First-principles data

formula & space group & system & functional & remark & result \\
\hline
Pb2Cd2SSe3 & #8 & 1.5 GPa & PBEsol & - & hole effective mass mh* harmonically averaged over directions 0.416 m_0 \\
TiSiC2 & #160 & R3m-type order, 38% pairs of dissimilar atoms & rSCAN & doubtful & hole effective mass mh* harmonically averaged over directions 0.763 m_0 \\
1T-PtS2 & - & +3% biaxial (10-10) strain at constant perpendicular cell length & LMBJ & - & hole effective mass mh* harmonically averaged over directions 0.740 m_0 \\
K2SF2Cl4 & #139 & - & PBEsol & doubtful & hole effective mass mh* harmonically averaged over directions 1.524 m_0 \\
spinel CdAl2O4 & #227 & 4 GPa & PBEsol & doubtful & hole effective mass mh* harmonically averaged over directions 0.726 m_0 \\
NdHI2 & R3m & on the lattice of LaHI2 & rVV10+SOC & doubtful & hole effective mass mh* harmonically averaged over directions 4.508 m_0 \\
rhombohedral LaAlO3 & - & sheared by +2.4% between the [1-100] and [11-20] axes & HSE06 & doubtful & hole effective mass mh* harmonically averaged over directions 1.444 m_0 \\
cubic CaSiO3 perovskite & Pm-3m & -1.5% biaxial strain in the (001) plane & LDA & - & hole effective mass mh* harmonically averaged over directions 0.874 m_0 \\
MgAl2Se4 & #39 & - & LDA & - & hole effective mass mh* harmonically averaged over directions 1.302 m_0 \\
HfTeSe4 & #12 & - & r2SCAN+D3(BJ) & - & hole effective mass mh* harmonically averaged over directions 0.184 m_0; arithmetic mean of the Voigt and Reuss shear moduli 21.65 GPa; Hill Young's modulus EH 52.97 GPa; Poisson's ratio (Hill) 0.223 \\
NaMg2AlSeS3 & #8 & biaxially strained by -2% in the (010) plane & GLLB-SC & doubtful & hole effective mass mh* harmonically averaged over directions 1.929 m_0 \\
cubic perovskite BaZrO3 & - & - & PBEsol & doubtful & hole effective mass mh* harmonically averaged over directions 1.216 m_0 \\
Li2MgZrSeS3 & #6 & - & PBEsol & - & hole effective mass mh* harmonically averaged over directions 0.677 m_0; arithmetic mean of the Voigt and Reuss shear moduli 34.80 GPa; Hill Young's modulus EH 86.04 GPa; Poisson's ratio (Hill) 0.236; aggregate compressional wave velocity VP 5.356 km s⁻¹ \\
NaBeSb & #129 & in the NaBeAs lattice & TASK & - & hole effective mass mh* harmonically averaged over directions 0.251 m_0 \\
YAuOS & #67 & +2% biaxial (001) strain at constant perpendicular cell length & OFR2 & - & hole effective mass mh* harmonically averaged over directions 0.361 m_0; ΔE vs. the undeformed cell 9.204 meV per atom; avg. in-plane stress (+ = tension) 4.284 GPa \\
BaGeBr6 & Fm-3m & - & PBEsol & doubtful & hole effective mass mh* harmonically averaged over directions 1.938 m_0 \\
C5H11NO2 & #14 & 2 GPa & r2SCAN+D3(BJ)-ATM & doubtful & hole effective mass mh* harmonically averaged over directions 3.707 m_0 \\
La2Te2S & #166 & - & r2SCAN+D4 & - & hole effective mass mh* harmonically averaged over directions 1.306 m_0 \\
Mg2HfZrN4 & #10 & - & r2SCAN & - & hole effective mass mh* harmonically averaged over directions 0.482 m_0 \\
Mg2GeO4 & I-42d & - & PBEsol & doubtful & hole effective mass mh* harmonically averaged over directions 3.137 m_0; second-order elastic constant C11 95.66 GPa; second-order elastic constant C12 72.19 GPa; second-order elastic constant C13 52.19 GPa; second-order elastic constant C33 110.2 GPa; Poisson's ratio (Hill) 0.293 \\
LiAl2TaO6 & #148 & - & PBEsol & - & hole effective mass mh* harmonically averaged over directions 1.854 m_0 \\
ullmannite-type IrBiS & - & -2.4% uniaxial deformation along [001] & PBEsol & doubtful & hole effective mass mh* harmonically averaged over directions 0.396 m_0 \\
C6H8I2N2Ni & P2/c & - & rVV10 & doubtful & hole effective mass mh* harmonically averaged over directions 3.433 m_0 \\
C6H12N4O8Ge & #2 & - & r2SCAN+D3(BJ) & doubtful & hole effective mass mh* harmonically averaged over directions 6.464 m_0 \\
delafossite LaCuO2 & R-3m & +0.8% biaxial strain in the (10-10) plane & HSE06 & doubtful & hole effective mass mh* harmonically averaged over directions 2.767 m_0 \\
KAsSn2O6 & #38 & 6 GPa & TPSS & - & hole effective mass mh* harmonically averaged over directions 1.586 m_0 \\
MgGa2GeN4 & #25 & - & AK13 & doubtful & hole effective mass mh* harmonically averaged over directions 1.445 m_0 \\
H4SnNCl3 & #146 & - & PBEsol & - & hole effective mass mh* harmonically averaged over directions 0.260 m_0 \\
MgCdZn2Se4 & #121 & - & LDA & - & hole effective mass mh* harmonically averaged over directions 0.255 m_0 \\
BaMg2Si2O7 & #15 & +1% uniaxial deformation along [100] & r2SCAN & - & hole effective mass mh* harmonically averaged over directions 5.536 m_0; ΔE vs. the undeformed cell 0.288 meV per atom; uniaxial normal stress (compression negative) 0.704 GPa \\
TlNO2 & P3121 & - & SG4 & - & hole effective mass mh* harmonically averaged over directions 1.459 m_0 \\
InBr2I & P63/mmc & - & PBEsol & doubtful: it relaxed to a cell whose proportions differ from the given one's by over 8% & hole effective mass mh* harmonically averaged over directions 1.142 m_0; second-order elastic constant C11 8.40 GPa; second-order elastic constant C12 7.92 GPa; second-order elastic constant C13 16.45 GPa; second-order elastic constant C33 36.04 GPa; second-order elastic constant C44 -2.25 GPa \\